Simulation summary

At the r2SCAN level, NbCo₂Cu intermetallic [P4/mmm] (remark: The state that began with all its spins parallel has lost its moments, and lies 14 meV per spin above this order in r2SCAN, which is far less than parallel spins do in the model. So its spins don't follow the model, and none of these values can be relied on) shows a mean spins by Hirshfeld partitioning (Co) of 0.84 μB.
At the r2SCAN level, SrRhPtGe2 [P4/nmm] shows an EFG V_zz (Rh) of 1.05 ×10²¹ V/m².
At the r2SCAN shifted to the HSE06 gap level, the lanthanum bismuth oxide La₃BiO₃ [C2/m] shows a linear absorption coefficient (direct transitions, 589 nm) of 9.4 per μm.
At the r2SCAN + spin-orbit coupling level, the magnesium chromium fluoride MgCrF₅ [P2₁/c] shows a Cr orbital magnetic moment (spin quantization axis along [−0.16 0 1]) of -0.024 μB and a Cr orbital magnetic moment (spin quantization axis along [1 0 0.29]) of -0.027 μB.
At the HSE06 level, p-type conduction in Y₄Si₂O₇S₃ [I4₁/amd] shows a maximum PF/τ at 300 K of 3.5 ×10¹⁰ W/(m K² s), a maximum PF/τ at 600 K of 6.4 ×10¹⁰ W/(m K² s) and a maximum PF/τ at 900 K of 7.6 ×10¹⁰ W/(m K² s).
At the HSE06 + spin-orbit coupling level, holes in inverse spinel MgGa2O4 [Imma] shows a Seebeck coefficient at 600 K and a carrier concentration of 1e+18 cm⁻³ of 802 μV K⁻¹, a Seebeck coefficient at 600 K and a carrier concentration of 1e+19 cm⁻³ of 603 μV K⁻¹, a Seebeck coefficient at 600 K and a carrier concentration of 1e+20 cm⁻³ of 407 μV K⁻¹ and a Seebeck coefficient at 600 K and a carrier concentration of 1e+21 cm⁻³ of 224 μV K⁻¹.
At the r2SCAN + spin-orbit coupling level, Zr3Fe8In [R3m] shows a magnetic anisotropy constant K of -0.36 MJ/m³ and an anisotropy energy E_ani of -0.049 meV per magnetic atom.
According to HSE06, a Co-for-Nb substitution (Co_Nb) in non-crystalline Nb₂₈.₅₇O₇₁.₄₃ (remark: this method failed its lab check; a learned potential made the glass; the carrier often lies away from the defect) has a standard deviation over sites of the -3/-4 transition level above the valence band edge of 0.29 eV.